Calculated properties

monoclinic Y6C2PTe3 in C2/m was studied in DFT (r2SCAN), where its average partial charge on yttrium by Bader partitioning equals 1.79 e, its average partial charge on carbon by Bader partitioning equals -2.34 e, its average partial charge on phosphorus by Bader partitioning equals -1.99 e and its average partial charge on tellurium by Bader partitioning equals -1.36 e. triclinic C10H9N3O2 in P-1 was studied in r2SCAN+rVV10 shifted to the HSE06 gap, where its computed offset of the absorption onset above the band gap equals 0.02 eV, its photon energy hν at the 10 per micron onset of direct absorption equals 3.20 eV, its direct optical absorption coefficient α at λ = 589 nm equals 0.00 per μm and its η_max of an ideal 0.5 μm thick solar cell (direct transitions only) equals 8.0 %.